At the r2SCAN+rVV10 level, IrTeSe (P3m1) shows an elastic stiffness C11 of 136 GPa, an elastic stiffness C12 of 88.7 GPa, an elastic stiffness C13 of 36.1 GPa, an elastic stiffness C33 of 74.7 GPa, an elastic stiffness C44 of 23.9 GPa and an elastic stiffness C14 of -3.1 GPa.
According to r²SCAN, Sr2Rh4Sn3Bi (P-4m2) has a volume-normalized absorption cross section of a small nanosphere in water (400–700 nm) of 28 μm²/μm³ and a volume-normalized absorption cross section of a small nanosphere in water (700–1350 nm) of 5.7 μm²/μm³.